## tetragonal Rb2I3BrF2 (I4mm)
PBEsol results
computed smallest direct gap: 1.105 eV

## MgZnCo4S8 (F-43m), -2% biaxial strain in the (111) plane
Hartree-Fock results
computed smallest direct gap: 10.04 eV